Computed values

WCo3Al2 [P4/mmm] by hybrid DFT (HSE06) => density of states within about 0.4 eV of the Fermi level 0.194 states/eV per atom
GaAl₂Cu₆Mg₃ [C2/m] by DFT (r2SCAN) => density of states within about 0.4 eV of the Fermi level 0.232 states/eV per atom, shear modulus (Hill average) 49.73 GPa, Young's modulus (Hill average) 128.3 GPa, highest zone-centre vibration of the computed cell 330.5 cm⁻¹, energy of mixing from MgCu2Ga and MgCu2Al in the P4/mmm structure 5.587 meV/atom, Poisson's ratio (Hill average) 0.290